Calculations on CuInHfS4 in Imma with r2SCAN+rVV10 yield a density of 5.67 g/cm^3, an energy relative to competing phases of 16 meV atom⁻¹ and an atomization energy per atom of 4.80 eV atom⁻¹. Calculations on Co<sub>4</sub>Ge<sub>3</sub>As in #6 (no spin) with r2SCAN yield a density of 8.50 g/cm^3, an atomization energy per atom of 4.29 eV atom⁻¹ and a DOS(E<sub>F</sub>) of 0.418 per eV per atom. Calculations on ZrAl<sub>2</sub>Sn in #139 with r2SCAN yield a density of 5.72 g/cm^3, an atomization energy per atom of 4.38 eV atom⁻¹ and a DOS(E<sub>F</sub>) of 0.319 per eV per atom. Calculations on Ca<sub>2</sub>Al<sub>2</sub>SiO<sub>7</sub> in #9 with r2SCAN yield a density of 2.97 g/cm^3, an energy relative to competing phases of 70 meV atom⁻¹ and an atomization energy per atom of 6.24 eV atom⁻¹. Measurements on Ca2Al2SiO7 (P-421m) find a density of 3.04 g/cm³. With r2SCAN+rVV10, we obtain for MgInAlSnSb<sub>4</sub> in #82 (no spin) a density of 4.86 g/cm^3 and an atomization energy per atom of 3.04 eV atom⁻¹. Calculations on Mg<sub>2</sub>HfZrIr<sub>4</sub> in #123 with r2SCANh yield a density of 14.11 g/cm^3 and an energy relative to competing phases of 0 meV atom⁻¹. With r2SCAN+rVV10, we obtain for AlPoI in #31 a density of 5.39 g/cm^3, an energy relative to competing phases of -35 meV atom⁻¹ and an atomization energy per atom of 3.06 eV atom⁻¹. Calculations on Ag2MgSiSe4 in I-42m with r2SCAN+rVV10 yield a density of 4.89 g/cm^3, an energy relative to competing phases of 55 meV atom⁻¹ and an atomization energy per atom of 3.55 eV atom⁻¹.